We ran DD-RSH-CAM with spin-orbit coupling on Hg₂GeSe₄ (space group Pc, No. 7) and found that its calculated excess of the least direct gap over the band gap by DD-RSH-CAM is 0.00 eV.
When GaSi₄As (space group P2₁2₁2₁, No. 19) is calculated with DD-RSH-CAM with spin-orbit coupling, the calculated excess of the least direct gap over the band gap by DD-RSH-CAM is 0.31 eV.
We ran DD-RSH-CAM with spin-orbit coupling on BeSiAs₂ (space group P-4m2, No. 115) and found that its calculated excess of the least direct gap over the band gap by DD-RSH-CAM is 0.31 eV.
We ran DD-RSH-CAM with spin-orbit coupling on K₆MgBr₂Cl₆ (space group Fm-3m, No. 225) and found that its calculated excess of the least direct gap over the band gap by DD-RSH-CAM is 0.00 eV.
When Sb₂S₅ (space group P2₁2₁2, No. 18) is calculated with DD-RSH-CAM with spin-orbit coupling, the calculated excess of the least direct gap over the band gap by DD-RSH-CAM is 0.29 eV.
When ScAlO3 (space group P63/mmc) is calculated with DD-RSH-CAM, the calculated excess of the least direct gap over the band gap by DD-RSH-CAM is 0.15 eV.
When rhombohedral Al4C3 (space group R-3m) is calculated with DD-RSH-CAM, the calculated excess of the least direct gap over the band gap by DD-RSH-CAM is 0.74 eV.
When AlSb (space group P6₃mc, No. 186) is calculated with DD-RSH-CAM with spin-orbit coupling, the calculated excess of the least direct gap over the band gap by DD-RSH-CAM is 0.11 eV.
We ran DD-RSH-CAM with spin-orbit coupling on HfOSe (space group P2₁3, No. 198) and found that its calculated excess of the least direct gap over the band gap by DD-RSH-CAM is 0.75 eV.
We ran DD-RSH-CAM with spin-orbit coupling on Hg₂Mo₂As₃PSe₄ (space group Pm, No. 6) and found that its calculated excess of the least direct gap over the band gap by DD-RSH-CAM is 0.05 eV.
When B-type Sc2O3 (space group C2/m) is calculated with DD-RSH-CAM, the calculated excess of the least direct gap over the band gap by DD-RSH-CAM is 0.29 eV.
When Ba₇Cd₂Zn₄Hf₄O₂₁ (space group C2/m, No. 12) is calculated with DD-RSH-CAM with spin-orbit coupling, the calculated excess of the least direct gap over the band gap by DD-RSH-CAM is 0.70 eV.